Calculated properties

crystal & symmetry & case & theory & remark & result \\
\hline
lanthanum rhodium silicide (LaRhSi$_2$) & Cmcm & (0 0 1) face, 6.3-Å-thick slab & GGA-PBEsol & - & surface energy σ 1.43 J/m² \\
POF & P2$_1$ & neutral vacant O site, 36-atom supercell & LDA & - & calculated largest energy gap near the Fermi level 2.822 eV; calculated occupied-unoccupied gap 2.822 eV \\
ScMo$_2$Al$_2$In$_2$ intermetallic & Imm2 & - & r²SCAN & - & crystal density 6.752 g/cm3; average nearest-neighbor distance 2.733 Å; unit cell dimension a 5.449 Å; b 6.879 Å; c 6.829 Å; average distance between Al and its 9 nearest neighbours 2.821 Å \\
Y$_3$Pd$_2$ intermetallic & R$\bar{3}$ & neutral Pd self-interstitial, 30-atom supercell & r2SCAN+D3(BJ)-ATM & - & DOS near E$_F$ (about ±0.4 eV) 0.852 states/eV per atom \\
lanthanum platinum tin phosphide (LaPt$_2$SnP) & P4/nmm & - & GGA-PBEsol & - & DOS near E$_F$ (about ±0.2 eV) 0.525 states/eV per atom \\
neptunium disilicide (NpSi$_2$) & C2/c & neutral Si self-interstitial, 24-atom supercell, Si-rich conditions & GGA-PBEsol & - & defect formation energy 2.37 eV \\
In$_3$AlP$_3$Sb & Pm & neutral Sb self-interstitial, 32-atom host supercell, chemical potentials taken from the elemental phases & LDA & doubtful: it includes the strain energy of another functional's geometry & defect formation energy 2.34 eV \\
Bi$_2$S$_2$Se & R$\bar{3}$m & - & N12-SX & - & calculated E$_{gap}$ 1.64 eV \\